r2SCAN meta-GGA run on Ag4SF2 (space group P2/m) finished: abs. cross section per particle volume (small sphere in water, 400–700 nm) = 13 μm²/μm³, abs. cross section per particle volume (small sphere in water, 700–1350 nm) = 12 μm²/μm³